Calculated properties

[DFT-r2SCAN] TiTa2N3 (P63/mmc): total magnetic moment per atom = 0.00 μB/atom
[r²SCAN+rVV10] triclinic Sn2MoBa12SbP12 (P1): bulk elastic modulus = 43 GPa